DFT results

Crystal & System & Theory & Remark & Quadrupole coupling C_Q of ¹⁷O [MHz] \\
\hline
InGaZnO$_4$ in the amorphous state & O atom (bonded to 2 Ga and 1 Zn; 2.97 Å from the defect) at interstitial H (charge -1; as H on metal; nearest metals Zn at 1.7 Å, Zn at 1.8 Å, Ga at 3.0 Å, Ga at 3.0 Å and Zn at 3.2 Å) & HSE06 on r²SCAN geometries & such values missed their lab check; a learned potential made the glass; usually not the lowest form at this charge & 6.38 \\